1. trigonal W₄Mg₃Se₄S₄Cl₆ (P3, #143): r²SCAN+rVV10 E_f -1.37 eV per atom
2. Cs2Bi2Ta2WO12 (C2/m): r²SCAN+rVV10 E_f -2.38 eV per atom
3. triclinic Ti₈Cu₂O₁₇ (P1̄, #2), (100) slab, on: cation: r²SCAN+U adsorption energy of CO at a cation site -1.24 eV, adsorption energy of H₂O at a cation site -0.77 eV, E_ads(CO) − E_ads(H₂O) on a metal or metalloid ion -0.47 eV
4. orthorhombic In₂₀Nb₇Zr (Amm2, #38): r2SCAN elastic shear modulus 60 GPa, modulus of elasticity 149 GPa
5. tetragonal zirconium dihydride: r2SCAN net magnetization 0.00 Bohr magnetons per atom
6. triclinic Sc₅AsS₆ (P1̄, #2): r2SCAN E_f -2.06 eV per atom
7. scheelite-type strontium molybdate, (001) slab: r2SCAN E_vac − E_VBM 7.40 eV
8. rhombohedral Mg₃Te₂I₂ (R3̄m, #166): r2SCAN ρ_calc 4.52 g/cc, energy relative to competing phases 44 meV atom⁻¹, atomisation energy per atom 2.82 eV per atom
9. orthorhombic Ti₂RhGaLi₂O₈ (Cmc2₁, #36): r2SCAN atomic volume 10.0 Å³ per atom
10. orthorhombic Cs₂H₃N (Pnna, #52): HSE06 atomic volume 24.0 Å³ per atom
11. hexagonal Hf₁₂Pb₅B₆Bi₄ (P6̄2m, #189): r2SCAN ρ_calc 11.62 g/cc, energy relative to competing phases 37 meV atom⁻¹, atomisation energy per atom 5.54 eV per atom, N(E_F) 0.33 per eV per atom
12. rhombohedral CaHfB₂O₆ (R3̄, #148): HSE06 E_f -3.08 eV per atom
13. trigonal CaLi₂O₂ (P3̄m1, #164): PBE0 E_f -2.33 eV per atom
14. Ruddlesden-Popper barium orthostannate (I4/mmm, #139), oxygen-site vacancy: the study of a defect in HSE06 (with r²SCAN's lattice and size correction) depth of the defect donor level from the conduction band edge (HSE06 hybrid functional) 1.60 eV, HSE06-calculated depth of the deepest anion vacancy defect level, measured from the nearer of the VBM and CBM 1.68 eV
15. tetragonal MoCu₂Te₄ (I4̄2m, #121): r²SCANh calculated lowest direct bandgap 1.20 eV, calculated band gap with SOC 0.90 eV, ρ_calc 5.99 g/cc, energy relative to competing phases 34 meV atom⁻¹
16. tetragonal AlGaIn₂P₄ (I4̄, #82): r²SCAN+rVV10 elastic shear modulus 43 GPa, modulus of elasticity 109 GPa